First-principles data

The etch step *Zr + *OH + HF(g) + NH3(g) → *Zr-F + H2O(g) + NH3(g) (HF turning OH into H2O, with NH3 as the proton's relay) on hydroxylated monoclinic ZrO2 (-111) surface with terminal OH, bridging OH and H2O at 2.3, 2.3 and 2.3 nm⁻² (supercell cross-section 1.33 nm²) was studied in RPBE//r²SCAN+rVV10 (remark: not checked against measurements; a better way to the gas may need less; the product is barely a minimum), where its desorption energy of both gaseous products equals 0.76 eV.

Within r²SCAN+rVV10, the etch step (*Ge)GeF3 + HF(g) + H2O(g) → *GeH + GeF4(g) + H2O(g) (HF breaking the last Ge-Ge back bond, with H2O as the proton's relay; once the site has reacted with 2 HF) on Ge(111), with one H on each top Ge atom (1.25 nm² cell) (remark: not checked against measurements; a better way to the gas may need less; may include the relief of strain in an etched pit; other bonds change too; the product probably lies well above its usual form) is found to have a desorption energy of both gaseous products of 1.07 eV.